Simulation summary

Within r²SCAN, orthorhombic RhAsS in Pca2$_{1}$ is found to have an atomic volume of 16 Å3/atom.
Within r²SCAN, Tl$_\text{In}$ (site 2 of 2) in rhombohedral Gd$_{3}$InO$_{6}$ in R-3 (1-in-4 replacement) is found to have a ΔE$_{sub}$ of 2.7 eV.
the hexagonal CoAl$_{6}$Ge$_{2}$(10-10) surface in P-62m (17.2 Å thick layer) was studied in HSE, where its density of states N(E) averaged over approximately E$_{F}$ ± 0.2 eV equals 0.214 states/eV per atom.
Within r²SCAN, monoclinic Pb$_{4}$SSe$_{2}$Te in C2/m is found to have a minimum interatomic distance of 3.029 Å.